Relaxed structures from a DFT study of the aqueous oxidation of the Si-Si bond of SiH(OSiH3)2-SiH3 (a cluster model of silicon's native oxide) by H2O2 with HCl; 3 further explicit waters, its parts already together

They can include metastable forms and fragments. Learned potentials proposed many of the starting structures.

The reactants' complex (1 Cl, 19 H, 7 O and 4 Si atoms, singlet), relaxed in B3LYP-D4 in a continuum of water:
31
pbc="F F F"
Si 2.474 -2.627 -1.139
O 1.029 -1.821 -0.939
Si -0.1 -1.011 -1.837
O 0.031 0.603 -1.48
Si 1.184 1.786 -1.749
Si -2.225 -1.807 -1.252
O -0.327 2.34 3.043
O -0.794 3.28 2.057
Cl 2.377 1.427 2.076
O 0.671 -1.126 1.82
O -1.47 0.06 2.335
O -1.969 1.498 0.234
H 2.947 -2.426 -2.528
H 3.442 -2.067 -0.17
H 2.255 -4.066 -0.87
H 0.248 -1.196 -3.267
H 1.082 2.223 -3.162
H 0.879 2.907 -0.84
H 2.529 1.225 -1.498
H -3.285 -0.942 -1.828
H -2.362 -3.181 -1.802
H -2.367 -1.857 0.224
H 0.604 2.111 2.731
H -1.225 2.708 1.375
H 1.303 -0.361 1.884
H 0.739 -1.43 0.893
H -0.607 -0.503 2.087
H -1.805 0.462 1.469
H -1.104 0.872 2.804
H -2.821 1.663 -0.198
H -1.332 1.258 -0.474

The products' complex (1 Cl, 19 H, 7 O and 4 Si atoms, singlet), relaxed in B3LYP-D4 in a continuum of water:
31
pbc="F F F"
Si 2.297 -3.161 1.454
O 0.818 -2.433 1.573
Si -0.123 -1.141 1.292
O -1.117 -1.485 0.037
Si -1.262 -2.66 -1.136
Si 1.655 1.383 1.558
O 0.806 0.133 0.852
O -1.135 1.871 -2.187
Cl -1.912 2.674 1.769
O -0.686 3.955 -0.758
O -2.761 0.808 -0.537
O 1.023 0.464 -1.987
H 2.304 -4.042 0.263
H 2.515 -3.961 2.679
H 3.348 -2.126 1.323
H -0.917 -0.823 2.479
H -2.338 -2.216 -2.047
H -1.613 -3.95 -0.502
H 0.02 -2.786 -1.867
H 3.089 1.008 1.551
H 1.198 1.575 2.951
H 1.457 2.598 0.744
H 1.016 0.206 -1.043
H -1.828 1.4 -1.573
H 0.265 4.082 -0.603
H -1.043 3.621 0.108
H -0.905 2.739 -1.683
H -2.579 1.388 0.25
H -2.342 -0.045 -0.309
H 1.045 -0.369 -2.485
H -0.293 1.293 -2.167

An intermediate (1 Cl, 19 H, 7 O and 4 Si atoms, singlet), relaxed in B3LYP-D4 in a continuum of water:
31
pbc="F F F"
Si -1.332 -1.378 -2.06
O -0.519 -0.513 -0.895
Si -1.095 -0.133 0.66
O -2.331 -1.372 0.611
Si -3.92 -1.582 0.898
Si -0.11 -1.214 2.511
O 0.281 1.185 0.873
O 0.111 2.311 -0.033
Cl 4.242 3.107 0.008
O 2.022 2.243 -1.777
O 2.124 -0.308 -1.485
O 2.708 0.667 0.891
H -0.536 -1.2 -3.3
H -1.397 -2.823 -1.746
H -2.695 -0.843 -2.282
H -2.052 1.001 0.702
H -4.657 -0.29 0.837
H -4.493 -2.501 -0.12
H -4.143 -2.179 2.242
H 1.111 -0.614 3.116
H 0.231 -2.613 2.122
H -1.134 -1.301 3.591
H 2.749 0.123 0.053
H 0.12 3.075 0.572
H 2.148 1.231 -1.837
H 2.832 2.601 -1.273
H 1.242 2.345 -1.125
H 1.164 -0.466 -1.284
H 2.415 -0.993 -2.106
H 1.663 0.936 0.929
H 3.25 1.499 0.703
